Within MS1, the (100) surface of SrAuP in Cmc21 (12.0 Å film) is found to have a CBM depth below vacuum of 3.52 eV.
Within rVV10, a two-dimensional crystal of titanium dibromide (TiBr2) in C2/m, monoclinic (1-layer-thick film) is found to have a CBM depth below vacuum of 4.30 eV.
Within PBEsol, a (10-10)-oriented BaMnP2Se8 surface in P-3, trigonal (10.5 Å thick) is found to have a CBM depth below vacuum of 5.15 eV.
a (010)-oriented YAgSnTe3 surface in P21/m, monoclinic (8.5 Å thick) was studied in vdW-DF2, where its CBM depth below vacuum equals 4.58 eV.
Within HSE12+SOC, a (010)-oriented In3Al2NP4 surface in Cm, monoclinic (7.8 Å thick) is found to have a CBM depth below vacuum of 3.62 eV.
A two-dimensional crystal of LiH2N was studied in r2SCAN, where its CBM depth below vacuum equals 1.11 eV.
The (10-10) surface plane of potassium chromium disulfide (KCrS2) in P-3m1, trigonal (12.4 Å thick) was studied in PBEsol, where its CBM depth below vacuum equals 3.04 eV.
Within TASK, a (001)-oriented ordered In0.5Al0.5Se surface in C2/c, monoclinic (7.4 Å thick) is found to have a CBM depth below vacuum of 2.67 eV.
a (010)-oriented ordered Rb0.5K0.5C surface in Pnma, orthorhombic (5.7 Å thick) was studied in r²SCAN+D3(BJ)-ATM, where its CBM depth below vacuum equals 0.47 eV.
a (11-20)-oriented MgTi3O6 surface in R-3, rhombohedral (5.2 Å thick) was studied in HISS, where its CBM depth below vacuum equals 3.12 eV.
The (11-20) surface of RbLiTeCl6 in P312 (6.6 Å film) was studied in optB88-vdW, where its CBM depth below vacuum equals 5.26 eV.
A sheet of USb2O6 in C2/m (1 layer) was studied in TASK, where its CBM depth below vacuum equals 3.88 eV.
Within PBEsol, the (11-20) surface plane of lutetium(III) telluride (Lu2Te3) in R-3, rhombohedral (14.6 Å thick) is found to have a CBM depth below vacuum of 4.68 eV.
A sheet of W2Mo3S4Se6 in Cm (2 layers) was studied in vdW-DF2 (remark: doubtful), where its CBM depth below vacuum equals 4.27 eV.
a (010)-oriented ordered InP0.4As0.4Sb0.2 surface in Cm, monoclinic (6.5 Å thick) was studied in r2SCAN, where its CBM depth below vacuum equals 4.42 eV.
Within r²SCAN+SOC, the (100) surface plane of barium zincate (BaZnO2) in Pnma, orthorhombic (9.0 Å thick) is found to have a CBM depth below vacuum of 1.44 eV.